First-principles data

Crystal	Symmetry	System	Functional	Remark	Effective activation energy for Li vacancy-mediated diffusion at 300 °C (formation + migration) [eV]
Al$_{3}$Li	Pm-3m, #221	0.2 at.% excess Li	PBEsol + dilute-defect thermodynamics	the same calculation in r2SCAN missed its lab check on diffusion in compounds; a lower path may exist	1.89